DFT results

crystal  space group  case  theory  total magnetic moment per atom [Bohr magnetons per atom]  lab value
YFO  Pm-3m  -  r2SCAN meta-GGA  0.7  -
WVSeTe3  P3m1  (0001) biaxial strain, ε = +1.2%  DFT-LDA  0.1  -
Fe6SnGe2Si3  P3m1  -  revPBE  0.5  -
PdFePtNi  Pmmm  -  DFT (PBE)  1.1  -
trinickel silicide  Pm-3m  using the Ni3Ge cell parameters  DFT (PBEsol)  0.0  -
W3Mo2CrN6  C2/m  -  r2SCAN+rVV10  0.2  -
VPt2Se6  C2/m  -  PBE+D3(BJ)  0.2  -
TbCdAs  P-6m2  using the TbInAs cell parameters  DFT-LDA  2.1  -
CoCr3O7  R-3  -  PBE+U  0.3  -
manganese bismuthide  Cmcm  -  DFT (PBEsol)  1.7  MnBi (low-temperature phase, P63/mmc): saturation moment per atom 1.98 μB
Mn3Ni3AsP2  P-6  (0001) biaxial strain, ε = -1.2%  DFT (PBEsol)  0.8  -
Fe3Co5  Pm  -  DFT (PBEsol)  2.0  -